Computed values

Within dielectric-dependent range-separated hybrid r2SCAN, Au_S defect in a free-standing 2H-MoS2 monolayer is found to have a favored charge state with the Fermi energy at the gap centre of 0.00 e, a most positive stable charge state of 1 e and a stable charge state, min. of -1 e.
Re on W's site in free-standing monolayer WSe2 (2H) under 4% biaxial tension was studied in dielectric-dependent range-separated hybrid r2SCAN (remark: a charge is only barely stable), where its favored charge state with the Fermi energy at the gap centre equals 1 e, its most positive stable charge state equals 1 e and its stable charge state, min. equals -1 e.
Within r2SCAN+rVV10, Fe_Hf defect in a free-standing 1T-HfS2 monolayer is found to have a favored charge state with the Fermi energy at the gap centre of -1 e.
Ti_Te defect in a free-standing 2H-MoTe2 monolayer was studied in dielectric-dependent range-separated hybrid r2SCAN, where its favored charge state with the Fermi energy at the gap centre equals 0.00 e, its most positive stable charge state equals 1 e and its stable charge state, min. equals -1 e.
Zr_W–V_S complex in free-standing monolayer 2H-WS2 was studied in rev-vdW-DF2, where its favored charge state with the Fermi energy at the gap centre equals -1 e.
Within dielectric-dependent range-separated hybrid r2SCAN, single Sn vacancy in a freestanding 1T-SnS2 monolayer (remark: a further charge may be stable; a charge is only barely stable) is found to have a favored charge state with the Fermi energy at the gap centre of 0.00 e, a most positive stable charge state of 2 e and a stable charge state, min. of -2 e.
Within HSE06, P_Se defect in a free-standing 1T-PtSe2 monolayer is found to have a favored charge state with the Fermi energy at the gap centre of 0.00 e, a most positive stable charge state of 1 e and a stable charge state, min. of -1 e.
Sb_Se defect in a free-standing 2H-MoSe2 monolayer was studied in HSE06, where its favored charge state with the Fermi energy at the gap centre equals -1 e, its most positive stable charge state equals 0.00 e and its stable charge state, min. equals -1 e.
an adatom of B on free-standing monolayer h-BN was studied in r2SCAN+rVV10, where its favored charge state with the Fermi energy at the gap centre equals 0.00 e.
O2 on Se's site in free-standing monolayer PdSe2 (pentagonal) was studied in dielectric-dependent range-separated hybrid r2SCAN (remark: a charge is only barely stable), where its favored charge state with the Fermi energy at the gap centre equals 0.00 e, its most positive stable charge state equals 1 e and its stable charge state, min. equals -1 e.
the (OH)_Se substitutional defect in an isolated InSe monolayer was studied in HSE06, where its favored charge state with the Fermi energy at the gap centre equals 1 e, its most positive stable charge state equals 1 e and its stable charge state, min. equals -1 e.
In substitutional at the Ga site of freestanding single-layer GaS was studied in r2SCAN+rVV10, where its favored charge state with the Fermi energy at the gap centre equals 0.00 e.